Computed values

the gas-phase abstraction Co(Me-amd)2 + OH → Co(CH3NC(CH2)NCH3)(Me-amd) + H2O, Me-amd: N,N'-dimethylacetamidinate by ωB97X-D3(BJ) (remark: a ground state's spin is unsure) => Hirshfeld charge on the Co in the first product 0.37 e
Co(acac)2 + O → Co(CH3C(O)CHC(CH2)O)(acac) + OH in the gas phase, acac: acetylacetonate by ωB97X-D3(BJ) => Hirshfeld charge on the Co in the first product 0.42 e, O-H distance (new bond in the second product) 0.98 Å, O-H Mayer bond order (new bond in the second product) 0.99, Hirshfeld charge on the O in the second product -0.17 e